Simulation summary

CdI2-type hafnium disulfide, zirconium replacing hafnium, 1 in 9 by PBE+D3(BJ) => unit cell dimension a 3.610 Å, c 5.755 Å, mean distance between the dopant and its 6 nearest neighbours 2.555 Å, change in cell volume per atom 0.000 %
rhombohedral ordered In₀.₅Ga₀.₅N (R3m) by DFT-PBE => unit cell dimension a 3.392 Å, c 16.73 Å, mass per unit volume 6.352 g/cm3, mean nearest-neighbor separation 2.016 Å, shortest nearest-neighbor distance 1.943 Å
monoclinic YScTa₂O₈ (P2), fluorine replacing oxygen (next to 2 Ta and 1 Y), 6.25% F by DFT-r2SCAN => unit cell dimension a 4.978 Å, unit cell dimension b 5.718 Å, c 5.216 Å, mean distance between the dopant and its 3 nearest neighbours 2.204 Å, change in cell volume per atom 1.405 %
defect chalcopyrite zinc aluminum selenide, germanium replacing aluminum (site 2 of 2), 10% Ge by DFT-r2SCAN => unit cell dimension a 5.593 Å, c 10.93 Å, mean distance between the dopant and its 4 nearest neighbours 2.545 Å, change in cell volume per atom 1.035 %
Mn2Al2PbGe (P4mm), Mo substituting for Mn, 12.5% Mo by DFT (LDA) => unit cell dimension a 4.000 Å, c 6.018 Å, mean distance between the dopant and its 12 nearest neighbours 2.731 Å, change in cell volume per atom 2.536 %
hexagonal TiMoS₂Te₂ (P6̄m2), phosphorus replacing sulfur, 1 in 8 by rev-vdW-DF2 => unit cell dimension a 3.326 Å, c 13.33 Å, mean distance between the dopant and its 3 nearest neighbours 2.468 Å, change in cell volume per atom -1.033 %
Ge7Si9 (P3m1) by DFT-PBE => unit cell dimension a 3.939 Å, c 26.04 Å
rhombohedral SrHfC₃N₆ (R3), scandium replacing strontium, 1 in 4 by DFT-PBEsol => unit cell dimension a 6.320 Å, c 14.70 Å, mean distance between the dopant and its 6 nearest neighbours 2.266 Å, change in cell volume per atom -3.277 %
orthorhombic ordered Hf₀.₂₅Zr₀.₂₅Ti₀.₅Se₂ (Pmm2), indium replacing titanium (site 1 of 2), 1 in 4 by DFT-PBEsol => unit cell dimension a 3.605 Å, unit cell dimension b 5.221 Å, c 16.18 Å, mean distance between the dopant and its 6 nearest neighbours 2.737 Å, change in cell volume per atom 2.355 %
trigonal AgIn₂ (P3̄m1) by DFT-PBE => unit cell dimension a 3.433 Å, c 6.877 Å, mass per unit volume 7.987 g/cm3, mean nearest-neighbor separation 2.943 Å, shortest nearest-neighbor distance 2.943 Å
orthorhombic MgCd₂SSe₂ (Imm2), arsenic replacing sulfur, under -1.2% of biaxial strain in the (001) plane (on the ordered crystal's own axes), 1 in 5 by DFT-PBE => unit cell dimension a 4.209 Å, unit cell dimension b 12.64 Å, c 6.190 Å, mean distance between the dopant and its 4 nearest neighbours 2.612 Å, change in cell volume per atom 0.995 %
trigonal MgCdZn₄O₆ (P3m1) by DFT (LDA) => unit cell dimension a 3.241 Å, c 15.93 Å
monoclinic Sr₂Pd₂In (C2/c), lead replacing indium, 25% Pb by DFT-r2SCAN => unit cell dimension a 10.49 Å, unit cell dimension b 6.038 Å, c 8.401 Å, mean distance between the dopant and its 4 nearest neighbours 2.849 Å, change in cell volume per atom 0.665 %
trigonal ordered AlP₀.₅As₀.₅ (P3m1) by DFT-PBEsol => unit cell dimension a 3.937 Å, c 6.469 Å
R-Nb2O5 (C2/m) by DFT-PBEsol => unit cell dimension a 12.87 Å, unit cell dimension b 3.818 Å, c 3.949 Å
tetragonal SiO₂ (silica) (I4₁/amd), nitrogen replacing oxygen, 5% N by DFT-PBE => unit cell dimension a 3.549 Å, c 8.581 Å, mean distance between the dopant and its 3 nearest neighbours 1.825 Å, change in cell volume per atom 0.601 %
TiFeO3 (R3c), Ge substituting for Fe, 1 in 8 by DFT-PBE => unit cell dimension a 5.164 Å, c 13.79 Å, mean distance between the dopant and its 6 nearest neighbours 2.224 Å, change in cell volume per atom 1.870 %
cubic ThSc₃As₄ (Pm3̄m), tantalum replacing thorium, 1 in 4 by DFT-r2SCAN => unit cell dimension a 5.602 Å, mean distance between the dopant and its 6 nearest neighbours 2.666 Å, change in cell volume per atom -4.069 %
Heusler LuAu₂In by DFT-r2SCAN => unit cell dimension a 6.862 Å [measured: a = 6.822 Å (Heusler type, 298 K, cubic cell doubled relative to CsCl cell)]
orthorhombic MoSi₂C₃ (Imm2) by DFT-PBE => unit cell dimension a 3.047 Å, unit cell dimension b 9.645 Å, c 4.627 Å, mass per unit volume 4.595 g/cm3, mean nearest-neighbor separation 1.913 Å, shortest nearest-neighbor distance 1.884 Å
VS2, Bi substituting for V in a sheet, 1 in 12 by DFT-PBEsol => unit cell dimension a 3.216 Å, z_max − z_min of the atomic positions 3.015 Å, mean distance between the dopant and its 6 nearest neighbours 2.601 Å, relative variation of the area per atom 6.066 %
Si2CGe (P-4m2) by DFT-PBEsol => unit cell dimension a 3.411 Å, c 5.114 Å
trigonal ordered AlSe₀.₇₅S₀.₂₅ (P3m1), zinc replacing aluminum (site 2 of 4), 1 in 16 by PBE+D3(BJ) => unit cell dimension a 3.709 Å, c 15.82 Å, mean distance between the dopant and its 4 nearest neighbours 2.412 Å, change in cell volume per atom -1.258 %
monoclinic Hf₃S₂Se₂Te₂ (C2/m) by rev-vdW-DF2 => unit cell dimension a 14.44 Å, unit cell dimension b 3.772 Å, c 9.416 Å, mass per unit volume 6.956 g/cm3, mean nearest-neighbor separation 2.649 Å, lattice parameter β (conventional cell) 109.5 degrees
monoclinic Li₇VAs₄ (C2/c), germanium replacing arsenic (site 2 of 2), 1 in 8 by DFT-PBEsol => unit cell dimension a 13.32 Å, unit cell dimension b 6.016 Å, c 11.99 Å, mean distance between the dopant and its 8 nearest neighbours 2.644 Å, change in cell volume per atom 0.845 %
cubic CaB₆ (calcium hexaboride) (Pm3̄m) by DFT-PBE => unit cell dimension a 4.148 Å [measured: a = 4.151 Å (cubic)]
Hf3ZrTi2N6 (P-1), Ru substituting for Ti, 1 in 4 by DFT-r2SCAN => unit cell dimension a 3.166 Å, unit cell dimension b 5.422 Å, c 8.336 Å, mean distance between the dopant and its 6 nearest neighbours 2.234 Å, change in cell volume per atom 0.261 %
orthorhombic ordered KAg₄Te₁.₅Se₁.₅ (Pmm2) by DFT-PBEsol => unit cell dimension a 4.289 Å, unit cell dimension b 10.50 Å, c 8.681 Å, mass per unit volume 6.629 g/cm3, mean nearest-neighbor separation 2.787 Å, mean interatomic distance between potassium and its 4 nearest neighbouring atoms 3.439 Å
monoclinic ordered W₀.₅Mo₀.₅PAs (Cm), tellurium replacing arsenic (5-fold site), 25% Te by DFT-r2SCAN => unit cell dimension a 11.63 Å, unit cell dimension b 3.225 Å, c 5.321 Å, mean distance between the dopant and its 5 nearest neighbours 2.674 Å, change in cell volume per atom 4.364 %
4H-silicon carbide (P6₃mc), gallium replacing silicon (site 1 of 2), 1 in 16 by DFT-PBE => unit cell dimension a 3.102 Å, c 10.20 Å, mean distance between the dopant and its 4 nearest neighbours 2.007 Å, change in cell volume per atom 1.258 %
rhombohedral HfTaC₂ (R3̄m), chlorine replacing carbon, 1 in 14 by DFT-PBE => unit cell dimension a 3.255 Å, c 15.99 Å, mean distance between the dopant and its 6 nearest neighbours 2.535 Å, change in cell volume per atom 3.474 %
zinc-blende aluminum phosphide (F4̄3m) by DFT (LDA) => unit cell dimension a 5.437 Å, mass per unit volume 2.396 g/cm3, mean nearest-neighbor separation 2.354 Å, mean interatomic distance between phosphorus and its 4 nearest neighbouring atoms 2.354 Å [measured: a = 5.451 Å (cubic), density = 2.4 g/cm³ (cubic, 300 K)]